Relaxed structures from a DFT study of a Si vacancy near the interface of HfO2 on Si(001)

They can include metastable forms and reference structures, such as a clean host or a free molecule. Learned potentials proposed many of the starting structures, and made any amorphous part.

A periodic cell (H4Hf39O90Si103, charge -2), relaxed in r2SCAN:
236
Lattice="10.8885 0 0 0 10.8885 0 -0.3885 -0.5417 31.6355" pbc="T T T"
O 1.658 9.472 0.047
O 6.782 9.611 0.017
O 1.457 4.232 0.16
Si 7.91 8.345 0.415
Si 0.307 10.373 0.417
Si 2.52 3 0.565
Si 0.215 5.249 0.638
Si 2.688 8.345 0.669
Si 6.021 4.911 0.817
Si 5.958 10.842 0.804
Si 7.671 3.128 0.931
Si 1.275 1.306 1.687
Si 9.482 9.497 1.709
Si 4.161 3.967 1.945
Si 9.524 4.128 1.944
Si 1.395 6.812 1.917
Si 6.817 6.827 1.921
Si 4.2 9.621 1.922
Si 7.245 1.263 2.422
Si 10.769 8.138 3.129
Si 2.674 0.057 3.167
Si 10.777 2.599 3.168
Si 2.741 5.388 3.232
Si 8.18 5.514 3.31
Si 5.443 8.185 3.308
Si 5.464 2.587 3.369
Si 9.067 1.313 4.226
Si 6.858 9.696 4.437
Si 1.263 4.028 4.502
Si 1.209 9.557 4.46
Si 6.696 4.158 4.613
Si 3.982 6.843 4.584
Si 9.482 6.876 4.649
Si 3.977 1.329 4.66
Si 10.551 -0.015 5.691
Si 2.57 2.707 5.932
Si 8.028 2.704 5.87
Si 10.812 5.412 5.9
Si 2.549 8.193 5.882
Si 7.995 8.223 5.885
Si 5.351 10.781 5.904
Si 5.295 5.478 5.958
Si 1.087 1.327 7.143
Si 9.402 4.058 7.229
Si 6.652 1.336 7.251
Si 3.936 4.074 7.296
Si 1.242 6.793 7.277
Si 6.684 6.836 7.267
Si 3.923 9.513 7.261
Si 9.368 9.527 7.251
Si 2.493 -0.015 8.533
Si 8.014 -0.008 8.634
Si 5.296 2.689 8.633
Si 10.73 2.701 8.6
Si 8.031 5.427 8.577
Si 5.277 8.151 8.624
Si 10.728 8.153 8.611
Si 2.585 5.436 8.666
Si 3.855 1.328 9.94
Si 9.376 1.364 9.985
Si 1.192 4.051 9.996
Si 6.675 4.087 9.953
Si 3.959 6.79 10.022
Si 9.364 6.772 9.977
Si 1.211 9.517 9.96
Si 6.616 9.514 9.991
Si -0.132 0 11.319
Si 5.209 -0.021 11.331
Si 8.025 2.753 11.326
Si 7.95 8.097 11.329
Si 2.568 8.165 11.337
Si 2.545 2.682 11.364
Si 5.317 5.4 11.36
Si 10.724 5.419 11.367
Si 6.569 1.433 12.597
Si 9.349 9.502 12.567
Si 3.938 4.035 12.704
Si 1.241 6.779 12.697
Si 1.194 1.332 12.772
Si 9.367 4.069 12.771
Si 6.63 6.737 12.786
Si 3.883 9.497 12.765
Si 7.968 0.043 13.789
Si 10.684 8.154 13.938
Si 5.266 2.698 14.12
Si 2.64 5.415 14.075
Si 5.215 8.088 14.121
Si 2.538 -0.024 14.177
Si -0.131 2.731 14.152
Si 7.995 5.374 14.19
Si 6.67 9.595 15.147
Si 9.227 1.32 15.283
Si 9.465 6.772 15.398
Si 1.111 9.425 15.417
Si 1.306 4.096 15.508
Si 3.955 1.306 15.561
Si 6.588 4.026 15.598
Si 3.916 6.725 15.623
Si 8.102 8.341 16.425
Si 10.313 10.604 16.548
Si 1.978 7.624 16.647
Si 5.541 -0.017 16.748
Si 0.33 5.872 16.711
Si 7.672 2.29 16.774
Si 2.901 2.964 16.888
Si 5.132 5.205 17.1
O 9.166 9.487 17.202
O 6.629 1.104 17.329
O 6.979 7.654 17.342
O 4.018 4.02 17.578
O 10.569 0.429 18.017
H 8.373 2.829 17.967
O 4.992 9.891 17.973
H 2.163 8.056 18.052
O -0.036 5.428 18.226
O 2.331 2.327 18.289
O 5.717 5.761 18.535
Hf 5.951 8.001 19.031
Hf 9.205 10.23 19.3
O 7.685 8.995 19.421
Hf 0.971 1.399 19.456
O 1.646 10.293 19.546
O 3.881 7.886 19.59
Hf 3.653 9.999 19.709
O 10.548 2.841 19.781
O 8.059 0.891 19.883
O 4.304 1.063 19.938
O 8.552 6.16 19.859
O 5.943 3.018 20.047
Hf 10.086 4.865 19.961
Hf 3.909 3.174 20.212
O 10.079 8.746 20.315
O 2.443 4.563 20.491
Hf 6.796 4.963 20.452
O 5.452 9.726 20.639
O 8.475 3.781 20.652
O 6.486 7.134 20.749
O 10.46 0.379 20.784
Hf 6.222 0.888 20.784
O 2.054 1.972 21.066
O 4.778 5.066 21.054
Hf 3.307 6.617 21.151
Hf 8.345 7.858 21.189
Hf 9.184 2.014 21.377
O 0.302 5.281 21.547
Hf 0.828 9.578 21.481
O 1.484 7.645 21.585
O 2.921 10.076 21.64
O 7.572 9.91 21.913
O 7.297 1.937 22.181
O 4.006 2.89 22.245
Hf 1.625 3.811 22.291
O 4.385 7.67 22.345
O 9.092 6.366 22.434
O 6.861 4.977 22.496
O 5.219 0.491 22.648
O -0.26 2.821 22.563
Hf 3.176 0.878 22.75
Hf 5.652 9.122 22.788
O 10.146 8.746 22.865
O 3.003 5.42 22.951
Hf 0.12 6.759 23.018
Hf 4.993 4.533 23.249
O 1.045 -0.26 23.273
O 7.372 7.979 23.274
O 9.187 0.771 23.423
O 2 2.26 23.679
Hf 8.585 9.756 23.738
Hf 7.781 6.02 24.049
Hf 0.179 1.477 24.107
Hf 6.78 1.508 24.105
O 0.816 5.031 24.06
O 1.617 7.704 24.342
O 6.013 3.261 24.354
O 3.299 -0.226 24.489
O 5.673 6.004 24.542
O 6.606 10.376 24.459
O 9.878 6.651 24.843
O 4.933 8.589 24.783
Hf 2.59 5.949 24.971
O 3.643 4.204 25.151
O 8.492 4.419 25.21
Hf 1.628 9.569 25.233
O 0.218 2.853 25.553
O 5.112 1.393 25.675
O 8.789 9.608 25.716
O 0.714 0.399 25.795
O 7.957 1.522 25.784
Hf 10.45 4.786 25.78
O 7.592 7.024 25.899
Hf 4.803 10.303 25.901
Hf 5.621 7.269 26.172
O 1.359 5.598 26.536
O 3.602 6.794 26.531
Hf 4.309 2.986 26.563
Hf 9.375 7.771 26.583
O 0.307 8.711 26.654
O 3.063 9.465 26.731
Hf 7.727 3.304 26.88
O 5.882 4.224 26.92
O 6.164 9.216 27.076
Hf 7.967 -0.111 27.34
O 9.721 3.374 27.348
Hf 0.427 1.821 27.391
O 2.428 2.702 27.447
O 9.861 5.988 27.513
O 9.79 0.476 27.881
O 4.446 0.351 28.078
O 7.117 1.736 28.07
Hf 2.228 6.555 28.132
O 5.94 6.805 28.219
O 8.879 8.884 28.226
O 1.389 0.199 28.532
O 7.79 4.374 28.74
Hf -0.121 9.697 28.713
Hf 3.038 9.888 28.68
O 4.726 2.963 28.787
O 3.595 5.245 28.795
Hf 5.789 4.908 28.949
O 1.609 8.379 28.894
O 0.42 2.92 29.141
Hf 9.982 4.604 29.052
O 6.968 -0.421 29.173
O 1.103 5.304 29.187
Hf 2.39 3.563 29.302
Hf 6.371 8.527 29.334
Hf 5.669 1.191 29.41
O 4.423 8.776 29.548
O 7.514 7.299 30.48
O 10.287 10.159 30.535
O 2.802 2.22 30.716
O 5.496 4.737 30.864
O 9.869 5.104 30.941
H 7.45 2.179 31.093
O 5.182 0.452 31.223
H 2.93 7.064 31.166

A periodic cell (H4Hf39O90Si103, charge -1, net moment 1 μB), relaxed in r2SCAN:
236
Lattice="10.8885 0 0 0 10.8885 0 -0.3885 -0.5417 31.6355" pbc="T T T"
O 1.562 9.401 0.117
O 6.704 9.686 0.089
O 1.399 4.223 0.171
Si 0.343 10.465 0.43
Si 2.523 3.051 0.539
Si 7.834 8.495 0.508
Si 0.148 5.205 0.642
Si 5.768 0.016 0.742
Si 2.631 8.296 0.699
Si 7.587 3.228 0.819
Si 5.96 5.008 0.774
Si 1.323 1.355 1.673
Si 9.482 4.042 1.939
Si 4.11 4.07 1.931
Si 1.328 6.776 1.923
Si 6.835 6.85 1.93
Si 4.136 9.614 1.926
Si 9.548 9.6 1.865
Si 7.025 1.425 2.218
Si 10.631 2.392 3.143
Si 2.643 0.051 3.179
Si 10.792 8.114 3.206
Si 5.372 2.668 3.346
Si 2.669 5.393 3.267
Si 8.181 5.479 3.299
Si 5.475 8.232 3.289
Si 8.811 0.344 3.576
Si 1.175 3.915 4.455
Si 1.216 9.556 4.514
Si 6.934 9.658 4.531
Si 3.966 1.331 4.645
Si 6.714 4.123 4.611
Si 4.002 6.852 4.579
Si 9.481 6.819 4.67
Si 10.458 -0.062 5.684
Si 5.384 -0.057 5.906
Si 2.533 2.678 5.92
Si -0.063 5.357 5.898
Si 2.578 8.184 5.908
Si 8.006 2.726 5.976
Si 5.298 5.45 5.961
Si 8.033 8.151 5.958
Si 1.038 1.301 7.118
Si 6.665 1.334 7.306
Si 3.913 4.049 7.283
Si 9.407 4.069 7.271
Si 1.252 6.763 7.273
Si 6.661 6.804 7.298
Si 3.955 9.519 7.256
Si 9.387 9.489 7.307
Si 2.488 -0.017 8.514
Si 10.73 2.684 8.612
Si 8.03 5.431 8.616
Si 5.278 8.149 8.644
Si 10.748 8.113 8.641
Si 8.02 -0.036 8.668
Si 5.277 2.689 8.651
Si 2.587 5.417 8.672
Si 3.84 1.32 9.948
Si 9.382 1.351 10.001
Si 1.194 4.036 10.006
Si 6.671 4.078 9.967
Si 3.958 6.778 10.028
Si 9.372 6.761 10.013
Si 1.232 9.501 9.959
Si 6.617 9.5 10.018
Si -0.115 -0.013 11.321
Si 5.203 -0.028 11.339
Si 8.026 2.743 11.337
Si 2.576 8.154 11.349
Si 2.544 2.675 11.379
Si 5.321 5.396 11.372
Si 10.73 5.4 11.387
Si 7.959 8.092 11.354
Si 6.568 1.427 12.603
Si 9.362 9.5 12.578
Si 3.941 4.03 12.713
Si 1.246 6.771 12.706
Si 1.198 1.323 12.784
Si 9.37 4.056 12.786
Si 6.635 6.73 12.8
Si 3.888 9.489 12.777
Si 7.976 0.044 13.793
Si 10.693 8.149 13.948
Si 5.272 2.695 14.127
Si 2.647 5.412 14.083
Si 5.225 8.085 14.132
Si 2.546 -0.03 14.186
Si -0.126 2.721 14.164
Si 8.002 5.368 14.201
Si 6.683 9.593 15.152
Si 9.231 1.317 15.292
Si 9.472 6.768 15.405
Si 1.12 9.421 15.425
Si 1.313 4.092 15.512
Si 3.963 1.304 15.566
Si 6.595 4.022 15.606
Si 3.924 6.723 15.63
Si 8.114 8.341 16.431
Si 10.322 10.603 16.552
Si 0.338 5.869 16.713
Si 1.986 7.62 16.655
Si 5.552 -0.016 16.752
Si 7.681 2.29 16.785
Si 2.91 2.964 16.892
Si 5.14 5.205 17.105
O 9.178 9.485 17.206
O 6.637 1.104 17.335
O 6.986 7.655 17.342
O 4.027 4.021 17.581
O 10.579 0.434 18.018
H 8.383 2.832 17.975
O 5 9.892 17.973
H 2.169 8.049 18.06
O -0.026 5.426 18.227
O 2.341 2.328 18.291
O 5.725 5.765 18.537
Hf 5.96 8.009 19.031
Hf 9.215 10.238 19.301
O 7.694 9.003 19.419
Hf 0.98 1.406 19.459
O 1.655 10.299 19.546
O 3.891 7.895 19.589
Hf 3.662 10.007 19.709
O 10.558 2.848 19.785
O 8.071 0.902 19.883
O 4.315 1.07 19.938
O 8.562 6.168 19.856
O 5.954 3.027 20.04
Hf 10.095 4.872 19.964
Hf 3.922 3.18 20.21
O 10.091 8.754 20.311
Hf 6.807 4.971 20.448
O 2.457 4.57 20.491
O 5.462 9.734 20.638
O 8.485 3.79 20.653
O 6.496 7.143 20.75
O 10.471 0.386 20.785
Hf 6.234 0.895 20.779
O 2.068 1.98 21.069
O 4.792 5.074 21.056
Hf 3.319 6.626 21.146
Hf 8.358 7.864 21.182
Hf 9.194 2.023 21.376
O 0.317 5.291 21.546
Hf 0.839 9.588 21.48
O 1.497 7.655 21.586
O 2.931 10.086 21.641
O 7.584 9.924 21.908
O 7.301 1.953 22.176
O 4.027 2.896 22.247
Hf 1.638 3.821 22.288
O 4.395 7.682 22.344
O 9.107 6.373 22.43
O 6.875 4.984 22.495
O -0.246 2.833 22.562
O 5.231 0.495 22.651
Hf 3.189 0.888 22.747
Hf 5.667 9.13 22.776
O 3.016 5.435 22.946
O 10.157 8.756 22.86
Hf 0.132 6.772 23.011
Hf 5.006 4.544 23.243
O 1.054 -0.251 23.278
O 7.387 7.991 23.268
O 9.199 0.783 23.41
O 2.014 2.268 23.681
Hf 8.599 9.77 23.729
Hf 7.794 6.034 24.038
Hf 0.189 1.488 24.099
Hf 6.785 1.52 24.095
O 0.833 5.047 24.058
O 1.625 7.724 24.347
O 6.03 3.282 24.374
O 3.304 -0.226 24.493
O 5.686 6.021 24.537
O 6.629 10.386 24.463
O 9.897 6.67 24.843
O 4.954 8.599 24.783
Hf 2.606 5.974 24.959
O 3.651 4.223 25.127
O 8.512 4.437 25.201
Hf 1.641 9.585 25.234
O 0.225 2.865 25.549
O 5.117 1.398 25.632
O 8.826 9.626 25.711
O 0.718 0.408 25.799
O 7.98 1.538 25.769
Hf 10.468 4.802 25.77
O 7.61 7.039 25.891
Hf 4.817 10.314 25.892
Hf 5.641 7.282 26.162
Hf 4.33 3.002 26.512
O 1.373 5.619 26.528
O 3.624 6.809 26.526
Hf 9.388 7.785 26.579
O 0.329 8.718 26.699
O 3.077 9.463 26.735
Hf 7.739 3.325 26.854
O 5.89 4.251 26.899
O 6.201 9.239 27.074
Hf 7.983 -0.088 27.317
O 9.726 3.386 27.348
Hf 0.44 1.833 27.378
O 2.449 2.711 27.405
O 9.874 6.001 27.511
O 9.804 0.488 27.889
O 4.455 0.372 28.017
O 7.105 1.755 28.031
Hf 2.229 6.593 28.113
O 6.017 6.827 28.228
O 8.878 8.898 28.228
O 1.407 0.209 28.545
O 7.79 4.388 28.733
Hf -0.105 9.712 28.713
Hf 3.07 9.901 28.678
O 4.723 2.993 28.766
O 3.605 5.288 28.758
Hf 5.796 4.929 28.912
O 1.64 8.409 28.935
Hf 10.004 4.616 29.039
O 0.45 2.946 29.119
O 6.982 -0.381 29.176
Hf 2.421 3.6 29.242
O 1.116 5.336 29.186
Hf 6.439 8.56 29.309
Hf 5.649 1.214 29.356
O 4.486 8.792 29.514
O 7.649 7.495 30.59
O 10.279 10.159 30.558
O 2.823 2.316 30.701
O 5.454 4.874 30.836
O 9.827 5.088 30.942
H 7.339 2.258 30.986
O 4.992 0.424 31.101
H 2.889 7.053 31.184

A periodic cell (H4Hf39O90Si103, charge -1, net moment 1 μB), relaxed in r2SCAN:
236
Lattice="10.8885 0 0 0 10.8885 0 -0.3885 -0.5417 31.6355" pbc="T T T"
O 1.727 9.531 0.033
O 6.794 9.652 0.093
O 1.424 4.24 0.193
Si 7.796 8.323 0.418
Si 0.384 10.438 0.371
Si 2.508 3.028 0.559
Si 0.197 5.277 0.632
Si 2.723 8.381 0.676
Si 5.956 0.003 0.835
Si 6.005 4.912 0.8
Si 7.681 3.166 0.925
Si 9.649 9.245 1.557
Si 1.284 1.336 1.705
Si 4.147 3.988 1.943
Si 1.399 6.844 1.901
Si 6.772 6.814 1.946
Si 9.52 4.163 1.952
Si 4.212 9.65 1.951
Si 7.238 1.336 2.425
Si 2.673 0.071 3.182
Si 10.78 2.634 3.172
Si 2.732 5.409 3.238
Si 10.804 8.109 3.228
Si 8.169 5.523 3.325
Si 5.425 8.189 3.332
Si 5.442 2.62 3.381
Si 9.093 1.355 4.245
Si 6.864 9.668 4.447
Si 1.271 4.042 4.514
Si 1.225 9.589 4.501
Si 6.691 4.17 4.631
Si 3.97 6.846 4.602
Si 3.98 1.339 4.674
Si 9.461 6.858 4.695
Si 10.553 0.005 5.721
Si 5.365 -0.102 5.904
Si 2.576 2.718 5.947
Si 8.022 2.713 5.886
Si -0.073 5.407 5.926
Si 2.553 8.2 5.909
Si 7.991 8.224 5.921
Si 5.292 5.484 5.978
Si 1.095 1.341 7.163
Si 9.404 4.056 7.248
Si 6.653 1.339 7.264
Si 3.936 4.081 7.315
Si 1.24 6.8 7.296
Si 6.68 6.836 7.293
Si 3.938 9.522 7.272
Si 9.369 9.537 7.271
Si 2.503 -0.008 8.544
Si 5.297 2.693 8.645
Si 10.732 2.704 8.62
Si 8.032 5.428 8.594
Si 5.278 8.156 8.643
Si 10.728 8.161 8.628
Si 8.013 -0.002 8.652
Si 2.585 5.443 8.683
Si 3.858 1.334 9.954
Si 9.377 1.367 10
Si 1.193 4.058 10.011
Si 6.676 4.089 9.966
Si 3.959 6.795 10.037
Si 9.365 6.775 9.99
Si 1.218 9.522 9.968
Si 6.617 9.519 10.006
Si -0.128 0.003 11.328
Si 5.21 -0.017 11.344
Si 8.027 2.757 11.339
Si 7.952 8.1 11.34
Si 2.569 8.169 11.349
Si 2.546 2.687 11.375
Si 5.319 5.402 11.37
Si 10.725 5.424 11.38
Si 6.57 1.437 12.606
Si 9.353 9.505 12.574
Si 3.94 4.039 12.713
Si 1.243 6.783 12.707
Si 1.196 1.336 12.781
Si 9.369 4.073 12.781
Si 6.63 6.74 12.795
Si 3.884 9.501 12.775
Si 7.97 0.047 13.793
Si 10.685 8.156 13.945
Si 5.266 2.701 14.128
Si 2.643 5.419 14.083
Si 5.216 8.091 14.128
Si 2.539 -0.02 14.184
Si -0.129 2.734 14.159
Si 7.995 5.377 14.198
Si 6.672 9.598 15.149
Si 9.227 1.323 15.286
Si 9.465 6.774 15.402
Si 1.113 9.428 15.422
Si 1.308 4.099 15.512
Si 3.956 1.309 15.566
Si 6.59 4.027 15.604
Si 3.918 6.729 15.63
Si 8.101 8.342 16.426
Si 10.312 -0.284 16.547
Si 0.332 5.875 16.711
Si 1.978 7.627 16.652
Si 5.543 -0.016 16.75
Si 7.673 2.291 16.781
Si 2.903 2.967 16.893
Si 5.134 5.206 17.103
O 9.165 9.487 17.2
O 6.629 1.105 17.332
O 6.975 7.654 17.337
O 4.021 4.022 17.585
O 10.565 0.432 18.015
H 8.375 2.83 17.973
O 4.991 9.89 17.971
H 2.159 8.06 18.056
O -0.034 5.428 18.224
O 2.338 2.331 18.297
O 5.721 5.761 18.536
Hf 5.951 7.999 19.029
Hf 9.202 10.227 19.296
O 7.685 8.989 19.418
Hf 0.967 1.395 19.45
O 1.642 10.289 19.539
O 3.88 7.881 19.583
Hf 3.649 9.993 19.7
O 10.546 2.838 19.778
O 8.054 0.887 19.88
O 4.295 1.057 19.936
O 8.547 6.158 19.851
O 5.938 3.012 20.034
Hf 10.081 4.861 19.953
Hf 3.902 3.169 20.189
O 10.081 8.741 20.303
Hf 6.792 4.961 20.442
O 2.438 4.556 20.482
O 8.468 3.776 20.639
O 5.45 9.725 20.632
O 10.457 0.375 20.781
Hf 6.215 0.893 20.774
O 6.484 7.134 20.752
O 4.775 5.06 21.044
O 2.048 1.964 21.063
Hf 3.302 6.609 21.137
Hf 8.349 7.851 21.181
Hf 9.178 2.013 21.365
O 0.299 5.273 21.538
Hf 0.824 9.57 21.469
O 1.479 7.638 21.578
O 2.915 10.071 21.634
O 7.573 9.898 21.909
O 7.291 1.939 22.173
O 4.005 2.881 22.229
Hf 1.621 3.8 22.276
O 4.377 7.664 22.334
O 9.088 6.35 22.425
O 6.857 4.958 22.49
O 5.221 0.486 22.644
O -0.265 2.813 22.558
Hf 3.18 0.876 22.732
Hf 5.654 9.108 22.764
O 2.998 5.412 22.938
O 10.134 8.732 22.851
Hf 0.115 6.751 23.005
Hf 4.986 4.517 23.23
O 1.031 -0.28 23.274
O 7.37 7.967 23.272
O 9.173 0.766 23.427
O 1.999 2.247 23.67
Hf 8.582 9.745 23.73
O 0.812 5.024 24.05
Hf 7.777 6.007 24.034
Hf 0.175 1.467 24.093
Hf 6.782 1.497 24.093
O 1.607 7.698 24.336
O 5.993 3.243 24.359
O 3.294 -0.238 24.478
O 5.668 5.989 24.527
O 6.603 10.367 24.456
O 9.875 6.643 24.837
O 4.934 8.575 24.766
Hf 2.582 5.942 24.949
O 3.635 4.198 25.128
O 8.488 4.407 25.204
Hf 1.626 9.566 25.212
O 0.211 2.843 25.541
O 5.114 1.371 25.67
O 8.783 9.597 25.714
O 0.712 0.392 25.79
O 7.951 1.513 25.788
Hf 10.448 4.777 25.765
O 7.587 7.006 25.893
Hf 4.804 10.286 25.876
Hf 5.612 7.247 26.144
Hf 4.318 2.982 26.522
O 1.356 5.581 26.523
O 3.596 6.783 26.514
Hf 9.365 7.757 26.571
O 0.3 8.708 26.66
O 3.065 9.449 26.718
Hf 7.731 3.299 26.872
O 5.884 4.217 26.912
O 6.157 9.2 27.075
Hf 7.967 -0.11 27.327
O 9.723 3.366 27.346
Hf 0.43 1.815 27.372
O 2.437 2.688 27.414
O 9.867 5.979 27.509
O 9.792 0.467 27.869
O 4.442 0.343 28.079
O 7.114 1.736 28.075
Hf 2.221 6.546 28.107
O 5.934 6.793 28.197
O 8.876 8.87 28.225
O 1.395 0.186 28.519
O 7.791 4.372 28.736
Hf -0.117 9.684 28.673
Hf 3.036 9.876 28.659
O 4.715 2.959 28.778
O 3.599 5.25 28.776
Hf 5.79 4.901 28.931
O 1.614 8.365 28.892
Hf 9.997 4.596 29.039
O 0.437 2.913 29.128
O 6.964 -0.426 29.166
O 1.115 5.291 29.182
Hf 2.415 3.555 29.259
Hf 6.358 8.525 29.273
Hf 5.663 1.186 29.395
O 4.437 8.793 29.563
O 7.448 7.299 30.495
O 10.304 10.168 30.516
O 2.793 2.248 30.72
O 5.482 4.744 30.855
O 9.862 5.127 30.931
H 7.487 2.196 31.106
O 5.201 0.488 31.244
H 2.963 7.078 31.191

A periodic cell (H4Hf39O90Si103, charge +1, net moment 1 μB), relaxed in r2SCAN:
236
Lattice="10.8885 0 0 0 10.8885 0 -0.3885 -0.5417 31.6355" pbc="T T T"
O 6.704 9.685 0.125
O 1.389 4.212 0.246
O 1.517 9.44 0.16
Si 0.283 10.495 0.423
Si 2.53 3.056 0.543
Si 7.795 8.454 0.453
Si 5.747 0.014 0.706
Si 0.136 5.196 0.655
Si 2.599 8.322 0.674
Si 6.011 4.94 0.753
Si 7.67 3.178 0.856
Si 1.334 1.347 1.704
Si 9.504 9.518 1.816
Si 4.143 4.061 1.923
Si 1.329 6.79 1.911
Si 6.833 6.815 1.902
Si 4.121 9.617 1.897
Si 9.485 4.052 2.033
Si 6.97 1.399 2.215
Si 2.664 0.051 3.184
Si 0.006 2.617 3.206
Si 2.74 5.454 3.227
Si 10.799 8.123 3.202
Si 5.437 8.19 3.227
Si 8.189 5.522 3.33
Si 5.364 2.668 3.366
Si 8.459 0.013 3.498
Si 1.327 4.061 4.526
Si 1.214 9.588 4.498
Si 6.712 4.15 4.599
Si 4.01 6.876 4.586
Si 6.82 9.548 4.583
Si 3.96 1.347 4.661
Si 9.497 6.853 4.687
Si 10.5 0.062 5.648
Si 5.363 -0.037 5.925
Si -0.025 5.429 5.92
Si 2.575 8.221 5.917
Si 2.587 2.717 5.966
Si 5.307 5.48 5.995
Si 8.059 8.161 5.995
Si 7.912 2.884 6.128
Si 1.077 1.35 7.141
Si 6.67 1.326 7.333
Si 3.944 4.084 7.325
Si 9.481 4.109 7.299
Si 1.272 6.817 7.306
Si 6.68 6.822 7.325
Si 3.959 9.531 7.279
Si 9.398 9.579 7.268
Si 2.51 0.011 8.533
Si 8.04 5.454 8.642
Si 10.759 8.189 8.629
Si 8.043 -0.01 8.697
Si 5.299 2.73 8.685
Si 10.762 2.703 8.651
Si 2.6 5.453 8.699
Si 5.29 8.17 8.665
Si 3.865 1.339 9.965
Si 9.4 1.377 10.026
Si 1.219 4.066 10.031
Si 6.701 4.097 9.999
Si 9.402 6.805 10.008
Si 1.247 9.537 9.974
Si 6.634 9.518 10.034
Si 3.976 6.801 10.051
Si -0.098 0.011 11.342
Si 5.221 -0.011 11.357
Si 2.567 2.698 11.396
Si 8.048 2.762 11.364
Si 5.336 5.416 11.393
Si 10.747 5.435 11.393
Si 7.971 8.108 11.364
Si 2.587 8.177 11.362
Si 6.582 1.445 12.617
Si 9.38 9.515 12.586
Si 3.96 4.048 12.73
Si 1.263 6.792 12.719
Si 1.216 1.345 12.798
Si 9.388 4.086 12.796
Si 6.653 6.748 12.815
Si 3.899 9.508 12.788
Si 7.988 0.055 13.8
Si 10.705 8.163 13.96
Si 5.287 2.709 14.143
Si 2.659 5.429 14.095
Si 5.233 8.102 14.139
Si 2.557 -0.013 14.198
Si -0.113 2.744 14.171
Si 8.014 5.383 14.216
Si 6.688 9.609 15.154
Si 9.24 1.334 15.292
Si 9.481 6.784 15.415
Si 1.13 9.436 15.432
Si 1.32 4.109 15.518
Si 3.972 1.32 15.572
Si 6.608 4.037 15.617
Si 3.934 6.74 15.637
Si 8.111 8.351 16.436
Si 10.325 -0.276 16.553
Si 0.347 5.884 16.721
Si 1.995 7.636 16.66
Si 5.555 -0.005 16.757
Si 7.69 2.3 16.795
Si 2.913 2.975 16.899
Si 5.146 5.217 17.108
O 9.179 9.496 17.195
O 6.644 1.114 17.33
O 6.973 7.663 17.329
O 4.029 4.036 17.567
O 10.576 0.444 18.012
H 8.398 2.837 17.982
O 4.996 9.899 17.963
H 2.182 8.07 18.062
O -0.018 5.43 18.226
O 2.349 2.335 18.294
O 5.729 5.771 18.537
Hf 5.96 8.007 19.039
Hf 9.216 10.237 19.299
O 7.701 8.994 19.409
Hf 0.979 1.404 19.459
O 1.648 10.294 19.533
O 3.888 7.886 19.577
Hf 3.652 9.997 19.701
O 10.556 2.844 19.779
O 8.558 6.163 19.844
O 8.065 0.896 19.876
O 4.308 1.059 19.936
O 5.952 3.02 20.021
Hf 10.091 4.866 19.959
Hf 3.922 3.17 20.206
O 10.096 8.745 20.294
Hf 6.805 4.963 20.444
O 2.454 4.556 20.485
O 8.481 3.783 20.645
O 5.462 9.721 20.62
O 10.467 0.382 20.779
Hf 6.227 0.887 20.769
O 6.498 7.141 20.757
O 4.789 5.061 21.05
O 2.065 1.968 21.069
Hf 3.307 6.61 21.133
Hf 8.369 7.854 21.173
Hf 9.184 2.017 21.368
O 0.314 5.277 21.54
Hf 0.832 9.574 21.467
O 1.49 7.642 21.58
O 2.921 10.076 21.632
O 7.582 9.906 21.899
O 7.287 1.948 22.166
O 4.033 2.874 22.24
Hf 1.63 3.806 22.279
O 4.384 7.667 22.327
O 9.101 6.35 22.42
O 6.871 4.958 22.492
O 5.23 0.471 22.644
O -0.253 2.82 22.557
Hf 3.188 0.876 22.735
Hf 5.668 9.101 22.749
O 10.139 8.733 22.839
O 3.01 5.421 22.935
Hf 0.124 6.758 23
Hf 4.999 4.521 23.229
O 1.031 -0.279 23.277
O 7.386 7.974 23.268
O 9.181 0.774 23.406
O 2.008 2.248 23.674
Hf 8.591 9.754 23.72
Hf 7.788 6.019 24.024
Hf 0.179 1.471 24.085
Hf 6.776 1.501 24.079
O 0.825 5.032 24.052
O 1.606 7.705 24.346
O 6.018 3.264 24.389
O 3.284 -0.249 24.482
O 5.676 5.999 24.52
O 6.623 10.368 24.465
O 9.889 6.656 24.839
O 4.946 8.572 24.757
Hf 2.592 5.957 24.943
O 3.638 4.205 25.1
O 8.506 4.42 25.195
Hf 1.621 9.572 25.213
O 0.205 2.847 25.538
O 5.106 1.367 25.604
O 8.819 9.605 25.707
O 0.705 0.394 25.795
O 7.973 1.522 25.765
Hf 10.463 4.786 25.757
O 7.597 7.011 25.891
Hf 4.808 10.285 25.853
Hf 5.621 7.25 26.13
Hf 4.325 2.98 26.463
O 1.366 5.587 26.525
O 3.61 6.778 26.522
Hf 9.372 7.761 26.571
O 0.313 8.709 26.715
O 3.066 9.418 26.709
Hf 7.732 3.313 26.828
O 5.876 4.23 26.891
O 6.181 9.206 27.065
Hf 7.978 -0.096 27.29
Hf 0.43 1.817 27.358
O 2.44 2.691 27.372
O 9.718 3.367 27.351
O 9.872 5.981 27.513
O 9.793 0.471 27.882
O 4.429 0.352 27.981
O 7.083 1.749 28.018
Hf 2.208 6.571 28.1
O 5.983 6.797 28.202
O 8.862 8.878 28.225
O 1.397 0.183 28.539
Hf 3.045 9.869 28.633
O 4.688 2.974 28.746
O 7.78 4.374 28.722
Hf -0.125 9.693 28.693
O 3.591 5.284 28.776
Hf 5.787 4.903 28.883
O 1.626 8.383 28.948
Hf 9.997 4.588 29.027
O 0.454 2.925 29.116
O 6.965 -0.394 29.15
Hf 2.428 3.577 29.201
O 1.106 5.31 29.197
Hf 6.415 8.547 29.224
Hf 5.62 1.188 29.298
O 4.486 8.815 29.523
O 7.589 7.461 30.547
O 10.243 10.179 30.557
O 2.803 2.318 30.71
O 5.483 4.787 30.828
O 9.788 5.016 30.968
O 5.003 0.456 31.1
H 7.535 2.198 31.063
H 2.848 7.095 31.152
